HSE12s+SOC predicts that tetragonal SrAuPdSi2 (space group I-4m2, no. 119) has a density of states within about 0.2 eV of the Fermi energy of 0.341 states/eV per atom.

DFT-LDA predicts that orthorhombic RuIr3 (space group Cmmm, no. 65) has a density of states within about 0.2 eV of the Fermi energy of 0.853 states/eV per atom and an average Fermi velocity of 7.027 10⁵ m/s.

GGA-PBEsol predicts that Sn4MgS5 (space group R-3m) has a density of states within about 0.2 eV of the Fermi energy of 0.045 states/eV per atom, a G_VRH of 30.86 GPa, a VRH-averaged elastic modulus E of 79.63 GPa, a c11 of 97.57 GPa, a c12 of 36.66 GPa and a c13 of 51.88 GPa.

HSE gives orthorhombic SrAg2PbGe (space group Imm2, no. 44) a density of states within about 0.2 eV of the Fermi energy of 0.271 states/eV per atom, a G_VRH of 27.20 GPa, a VRH-averaged elastic modulus E of 69.23 GPa, a VRH Poisson's ratio of 0.273, a polycrystalline longitudinal elastic wave velocity v_l of 3.330 km/s and a transverse sound velocity v_t of the polycrystalline aggregate of 1.862 km/s.